DFT results

r²SCAN predicts that D019 Fe₃Sn (space group P6₃/mmc, #194) has a mass per unit volume of 8.38 g/cc, a signed distance to the hull of all other phases (positive above) of 64 meV atom⁻¹, a cohesive energy of 4.25 eV atom⁻¹ and a N(E_F) of 0.56 per eV per atom.
r²SCAN predicts that Na1 O1 Rb1 (space group P4/nmm, #129) has a V/N of 17.8 Å^3/atom.
r²SCAN gives Li2 O4 Pb1 Si1 (space group I4̄2m, #121) a V/N of 11.5 Å^3/atom.
HSE06 gives Ga1 Ge1 Li1 O4 (space group Imma, #74) a formation enthalpy of -1.95 eV atom⁻¹.
r2SCAN, for the best-conducting or the mean polarisation predicts that Ge2 Mg3 Pt3 Sb1 (space group I4̄m2, #119) has a lowest plasmon energy (best-conducting or mean polarization) of 16.18 eV.
r2SCAN+rVV10 gives Br2 Co1 O3 Sb2 (space group P1̄, #2) a formation enthalpy of -1.18 eV atom⁻¹.
r²SCAN predicts that cubic ruthenium ditelluride has a formation enthalpy of -0.39 eV atom⁻¹. Measurements on it find a formation enthalpy of -179 kJ/mol, or -0.618 eV/atom (pyrite type, 298 K).
r²SCAN predicts that Ca4 S4 Se1 Sn1 (space group I4/m, #87) has a net magnetization of 0.00 μB/atom.
AMSET (r2SCAN's bands fitted to HSE06's, with spin-orbit coupling) gives Mg2PoI2 (space group R-3m) (temperature: 300, bands: hse06, carriers: holes, doping: 19) an inverse hole lifetime due to polar phonons in the impurity-free crystal at 300 K of 63.5 per ps and an AMSET-predicted Seebeck coefficient α at n_h = 10¹⁹ cm⁻³ and T = 300 K of 221 μV K⁻¹.
r²SCAN predicts that MgAgSb (space group F-43m) has a phonon-limited resistivity at 300 K along the most conductive direction (r2SCAN) of 33.03 μΩ-cm.
r2SCAN+rVV10 predicts that Au1 Ba2 Cl1 Sb2 (space group Pm, #6) has a formation enthalpy of -1.30 eV atom⁻¹.
LDA predicts that Rb2BeSiO4 (space group F-43m) has a mass per unit volume of 4.37 g/cc.
r2SCAN+rVV10 gives Ag1 Au3 Cs3 Rb1 (space group R3̄m, #166) a net magnetization of 0.00 μB/atom.
HSE06 predicts that K1 P2 Pt1 Rb1 (space group Cmcm, #63) has a calculated minimum direct band gap of 1.51 eV and a calculated band gap with SOC of 1.38 eV.
PBE gives E-phase TiNiSi a charge-current spin polarization P_j (majority spin positive) of 0.0 %.
PBE, from the optical spectrum predicts that N1 Pt1 Sr1 (space group P4/mmm, #123) (wavelength: 633, thickness: 10) has a plasma frequency ω_p of the free electrons of 5.20 eV.